Calculated properties

| Formula | Space group | Method | Density [g/cm³] | Energy above competing phases [meV/atom] |
|---|---|---|---|---|
| Li4CoO5 (lithium cobalt oxide) | P63/mmc | r²SCAN+U | 3.57 | 55 |